crystal & symmetry & case & theory & remark & surface energy per unit area [J/m²] \\
\hline
IrCuZnGa & I-4m2 & (100) surface, 9.5 Å film & HSE12 & doubtful: it includes the strain energy of another functional's geometry & 1.5 \\
delta-Al$_3$Pd$_2$ & - & (11$\bar{2}$0) facet, 6.3 Å film & PBEsol & - & 1.5 \\
MoTa$_3$ & P2$_1$/m & (010) facet, 9.2 Å film & PET-OMAD-S (machine-learned potential) & - & 2.7 \\
La3Pt4Ge2 & C2/m & (010) surface, 6.5 Å film & PBEsol & - & 1.3 \\
In$_2$NiY & Cmcm & (001) facet, 7.3 Å film & PBEsol & - & 1.4 \\
BiCuSF$_2$ & Cmcm & (110) facet, 11.0 Å film & PBEsol & - & 0.3 \\
Fe$_2$CaSiP & I4mm & (100) facet, 3.9 Å film & LDA+SOC & doubtful: it includes the strain energy of another functional's geometry & 2.2 \\
ordered Cd$_{0.5}$Hg$_{0.5}$Te & P3m1 & (11$\bar{2}$0) facet, 6.9 Å film & PET-OMat-S (machine-learned potential) & - & 0.1 \\
Mo$_4$W$_3$Ta$_4$ & C2/m & (110) facet, 8.9 Å film & r2SCAN & - & 3.2 \\
Ir$_3$Ti & P6$_3$/mmc & (10$\bar{1}$0) facet, 9.5 Å film & r2SCAN & - & 2.8 \\
Y4CSn2 & I4/mmm & (100) surface, 11.8 Å film & HSE06 & doubtful: it includes the strain energy of another functional's geometry & 1.2 \\
Cu$_3$Ni & Pmmn & (001) facet, 12.9 Å film & LDA & doubtful: it includes the strain energy of another functional's geometry & 2.0 \\
GaIn$_3$P$_3$Sb & Amm2 & (010) facet, 20.9 Å film & PBEsol & - & 0.7 \\
AlHg$_2$AgSe$_4$ & I$\bar{4}$2m & (100) facet, 6.0 Å film & PET-OMat-S (machine-learned potential) & - & 0.2 \\
Ti6MoCo5 & Cmmm & (010) surface, 6.3 Å film & EAM (force field) & - & 1.6 \\
In$_4$Ag$_2$PdBa & R$\bar{3}$m & (10$\bar{1}$0) facet, 4.0 Å film & r2SCAN & - & 0.8 \\